Relaxed structures from a DFT study of these cases:
- bulk wurtzite Zn0.67Mg0.33O; ordered alloy with zigzag chains of the rarer cation, stress-free
- bulk CsCl-type NiAl; stress-free
- a shorted capacitor of wurtzite Zn0.67Mg0.33O (0001) between Ni-ended NiAl(001) electrodes; 8 cation planes thick, ordered alloy with zigzag chains of the rarer cation, CsCl-type NiAl strained to fit the film, abrupt single-domain model

They can include metastable forms, forms that only their symmetry keeps from distorting, and reference structures, such as a clean host or a free molecule. Many lattices were held, and may come from another functional. Learned potentials proposed many of the starting structures, and made any amorphous part.

A periodic stack of film and electrode (30 Al, 24 Mg, 40 Ni, 72 O and 48 Zn atoms), relaxed in r2SCAN+rVV10 with its third lattice vector free:
214
Lattice="5.6074 0 0 -2.8037 14.5735 0 1.4241 1.5645 30.9001" pbc="T T T"
Zn 0.018 3.179 0.001
Mg 2.807 4.965 0.023
Zn 0.015 6.374 0.022
Zn 2.817 8.169 0.024
Mg -0.005 9.59 0.024
Zn 2.82 11.357 0.005
O 2.781 1.61 1.894
O -0.023 12.957 1.894
O 2.821 14.566 1.929
O -0.007 3.219 1.979
O 2.816 4.876 1.984
O 0.002 6.443 2
O 2.804 8.118 2.001
O 0.009 9.688 1.983
O 2.8 11.338 1.98
Zn 4.651 1.594 2.55
Zn 1.874 3.239 2.557
Mg 4.679 4.832 2.6
Zn 1.874 6.494 2.611
Zn -0.93 8.069 2.608
Mg 1.872 9.727 2.601
Zn -0.926 11.328 2.564
Zn 1.852 12.963 2.55
Mg -0.931 14.573 2.557
O 4.65 1.596 4.529
O 1.859 3.231 4.535
O -0.949 11.33 4.541
O 1.847 12.963 4.528
O -0.97 14.566 4.521
O 4.644 4.844 4.562
O 1.856 6.467 4.581
O -0.95 8.096 4.577
O 1.835 9.717 4.563
Zn -0.015 3.218 5.147
Zn 2.779 1.605 5.152
Mg 2.777 4.84 5.173
Zn -0.024 6.467 5.179
Zn 2.782 8.099 5.182
Mg -0.031 9.718 5.18
Zn 2.782 11.341 5.153
Zn -0.021 12.955 5.154
Mg 2.777 14.566 5.169
O 2.793 1.601 7.127
O -0.004 3.237 7.124
O 2.809 4.846 7.136
O 0.011 9.715 7.142
O 2.799 11.33 7.132
O -0.005 12.958 7.128
O 2.819 14.567 7.131
O -0.009 6.468 7.152
O 2.798 8.107 7.155
Zn 4.668 1.616 7.732
Zn 1.867 3.226 7.749
Zn 1.871 6.474 7.745
Zn -0.934 11.334 7.749
Zn 1.867 12.951 7.749
Mg 4.675 4.849 7.75
Zn -0.934 8.096 7.762
Mg 1.873 9.721 7.77
Mg -0.927 14.563 7.766
O 4.648 1.611 9.704
O 1.848 3.237 9.723
O 4.636 4.852 9.718
O 1.849 6.467 9.718
O -0.955 8.103 9.737
O 1.827 9.715 9.737
O -0.955 11.326 9.721
O 1.845 12.96 9.723
O -0.968 14.567 9.729
Zn 2.783 1.617 10.339
Zn -0.029 3.23 10.328
Mg 2.769 4.855 10.338
Zn -0.022 6.472 10.332
Zn 2.774 8.087 10.339
Zn 2.781 11.337 10.335
Zn -0.026 12.942 10.347
Mg 2.767 14.578 10.333
Mg -0.04 9.717 10.365
O 2.805 1.61 12.314
O 5.597 3.228 12.299
O 2.806 4.865 12.309
O 0.006 6.462 12.306
O 2.796 8.089 12.314
O 0.002 9.715 12.33
O 2.81 11.329 12.306
O -0.013 12.938 12.323
O 2.803 14.575 12.291
Zn 4.678 1.613 12.95
Zn 1.861 3.238 12.908
Mg 4.68 4.849 12.905
Zn 4.672 8.076 12.918
Mg 1.882 9.715 12.906
Zn 1.871 12.951 12.909
Mg -0.94 14.566 12.9
Zn 1.863 6.479 12.965
Zn -0.947 11.325 12.976
O 4.68 1.596 14.931
O 1.853 3.245 14.88
O 4.667 4.837 14.858
O 4.674 8.062 14.889
O 1.869 9.73 14.86
O 1.88 12.958 14.876
O -0.962 14.563 14.856
O 1.86 6.488 14.954
O -0.949 11.299 14.968
Zn 2.773 1.608 15.469
Zn 5.6 3.248 15.529
Mg 2.815 4.843 15.476
Zn 2.814 8.144 15.519
Mg 0.024 9.658 15.486
Zn 0.011 12.97 15.465
Mg 2.811 14.544 15.54
Zn -0.041 6.435 15.551
Zn 2.751 11.337 15.555
O 2.751 1.633 17.431
O 2.794 4.888 17.425
O 0 9.655 17.442
O -0.004 12.96 17.424
O 5.573 3.233 17.515
O -0.042 6.417 17.537
O 2.797 8.197 17.492
O 2.751 11.397 17.546
O 2.777 14.567 17.517
Mg -0.932 11.306 17.922
Mg 1.875 6.54 17.98
Mg 4.599 1.608 18.091
Zn 1.862 3.282 18.128
Zn -0.938 14.567 18.132
Zn 4.647 8.047 18.241
Zn 4.575 4.791 18.338
Zn 1.796 9.799 18.313
Zn 1.769 13.006 18.359
Ni 5.937 3.166 20.107
Ni 3.101 11.574 20.12
Ni 3.13 14.505 20.099
Ni 3.256 3.163 20.178
Ni 0.323 5.999 20.167
Ni 3.267 5.983 20.236
Ni 0.41 8.792 20.218
Ni 3.19 8.78 20.191
Ni 0.482 11.598 20.21
Ni 0.454 14.51 20.178
Al 1.784 1.541 21.24
Al 4.604 1.542 21.342
Al 1.777 4.529 21.44
Al -1.026 13.077 21.377
Al 4.615 4.527 21.534
Al 1.792 7.356 21.525
Al 4.587 10.237 21.488
Al 1.81 13.088 21.487
Al 4.603 7.407 21.566
Al 1.806 10.189 21.564
Ni 0.383 14.626 22.845
Ni 3.209 14.635 22.824
Ni 3.186 2.985 22.871
Ni 6.013 2.978 22.862
Ni 0.397 5.936 23.024
Ni 3.194 5.933 23.022
Ni 0.385 11.678 22.98
Ni 3.2 11.677 22.98
Ni 0.391 8.803 23.059
Ni 3.199 8.805 23.062
Al 1.792 1.513 24.215
Al 4.604 1.512 24.216
Al 1.793 4.422 24.312
Al 4.601 4.42 24.32
Al -1.014 13.185 24.276
Al 1.798 13.188 24.285
Al 1.797 7.354 24.435
Al 4.598 7.354 24.439
Al 1.794 10.27 24.42
Al 4.597 10.268 24.413
Ni 0.394 14.658 25.639
Ni 3.199 2.937 25.666
Ni 5.999 2.95 25.682
Ni 3.195 14.647 25.662
Ni 0.392 5.852 25.804
Ni 3.198 5.851 25.802
Ni 0.393 11.765 25.774
Ni 3.194 11.761 25.782
Ni 0.394 8.811 25.862
Ni 3.197 8.825 25.866
Al 1.765 1.506 27.052
Al 4.628 1.502 27.065
Al 1.789 4.343 27.138
Al -1.023 13.26 27.11
Al 1.81 13.261 27.126
Al 4.611 4.342 27.15
Al 1.801 7.305 27.247
Al 1.794 10.338 27.248
Al 4.602 10.331 27.238
Al 4.601 7.301 27.255
Ni 3.195 2.768 28.434
Ni 6.014 2.941 28.442
Ni 3.212 14.657 28.444
Ni 0.383 14.778 28.418
Ni 3.2 5.617 28.484
Ni 6.016 5.866 28.493
Ni 3.206 8.719 28.512
Ni 0.402 8.934 28.514
Ni 3.212 11.766 28.491
Ni 0.387 12.025 28.482
O 3.262 1.559 30.135
O 6.092 3.142 30.325
O 3.287 4.934 30.304
O 3.279 8.137 30.34
O 0.475 9.537 30.339
O 0.481 12.754 30.291
O 3.288 14.523 30.329
O 6.073 6.34 30.353
O 3.266 11.329 30.358
Zn 4.213 3.248 30.815
Zn 1.408 14.443 30.816
Mg -1.371 16.12 30.866
